Computed values

alpha-Fe2O3 [R-3c], spins alternating (10-10) planes | vdW-DF-cx | magnetic moment: 0.00 μB/atom [experiment: Fe2O3 (α (hematite), R-3c): saturation moment per atom 0.002 μB (in a saturating field, along perpendicular to [111], weak ferromagnetic moment of canted antiferromagnet)]
Pb4Mg4S7Se [#8], under biaxial strain of -0.5% in the (100) plane | WC | electron effective mass: 0.68 m_e
Lu2GeSiO7 [#6] | GGA-PBE | density: 6.582 g/cm³ | mean distance to the nearest neighbour: 1.773 Å | lattice constant a: 5.154 Å | lattice constant b: 7.946 Å | lattice constant c: 7.389 Å | β of the conventional cell: 110.2 °
NaAsSeTe [#160] | GGA-PBE | theoretical band gap: 0.89 eV
Mg5S4Te [#166] | DFT-LDA | volume: 18.9 Å³/atom
MgO [Fm-3m] | PET-OMat-S (machine-learned potential) | longitudinal speed of sound in a polycrystal: 9.431 km/s | transverse speed of sound in a polycrystal: 5.804 km/s | elastic Debye temperature: 895.9 K [experiment: longitudinal speed of sound 9.5 km/s (298 K), transverse speed of sound 6.05 km/s (298 K), Debye temperature 946 K (limit as T approaches 0 K)]
Ga5PAs4 [R3m], +0.5% biaxial strain in the (0001) plane | PET-OMat-S (machine-learned potential) | energy relative to the unstrained cell: 0.566 meV/atom | mean in-plane stress, positive in tension: 0.747 GPa
Bi4P [#139] | PBE+D3 (remark: doubtful: the k-mesh, or the interpolation on it, may be too coarse) | density of states within about 0.2 eV of the Fermi level: 0.564 states/eV per atom
bcc Ag | GGA-PBE | density of states within about 0.2 eV of the Fermi level: 0.288 states/eV per atom | mean Fermi velocity: 13.72 10⁵ m/s
Sr2NiWO6 [#127] | SCAN | magnetic moment: 0.16 μB/atom
Mg5SSe3Te [Imm2] | PET-OMat-S (machine-learned potential) (remark: without LO-TO splitting) | highest zone-center phonon: 340 cm-1
W2Ti2Si3Ge [Pmm2] | vdW-DF | formation energy: -0.10 eV/atom